Computed values

Formula; System; Functional; Remark; Position of the +1/0 charge transition level relative to the valence-band maximum of 4H-SiC [eV]
near-interface trivalent carbon defect (C in place of a top-layer Si, bound to three C) in model 4 of the polar-face SiO2/4H-SiC stack; 1.1 Å inside 4H-SiC from interface 1, SiO2/4H-SiC on the (0001) Si face; HISS; "one site in one model; the same calculation in HSE06 failed its lab check"; 1.66